Task: estimate the RPBE//rev-vdW-DF2 result for the CCHCCH2O + O → CCHCCHO + OH reaction with all species adsorbed on Ru(10-11).
Answer: activation barrier from reactants adsorbed at infinite separation 1.71 eV